Calculated properties

r2SCAN+rVV10 predicts that an isolated Ge atom adsorbed on the basal plane of single-layer 1T-PtS2 (remark: the program warned about an electronic state) has a closest S separation at the diffusion saddle point (lowest-barrier hop) of 2.42 Å, a Δz from the clean surface's topmost atom, at the saddle point of the hop with the lowest activation energy of 1.72 Å, a Bader charge at the saddle point of the lowest-barrier hop of 0.69 e and an adatom local spin magnetic moment, magnitude, by Hirshfeld analysis at the saddle of the minimum-barrier hop of 0.16 μB.
r2SCAN+rVV10 predicts that an isolated Sn adatom on single-layer WS2 has a closest S separation at the diffusion saddle point (lowest-barrier hop) of 2.98 Å, a Δz from the clean surface's topmost atom, at the saddle point of the hop with the lowest activation energy of 2.53 Å, a Bader charge at the saddle point of the lowest-barrier hop of 0.27 e and an adatom local spin magnetic moment, magnitude, by Hirshfeld analysis at the saddle of the minimum-barrier hop of 1.42 μB.